Simulation summary

| compound | symmetry | functional | mean density of states in a window of roughly ±0.4 eV centred on E_F [states/eV per atom] |
|---|---|---|---|
| Ti₂Mo₅ intermetallic | No. 166 | DFT (PBEsol) | 0.776 |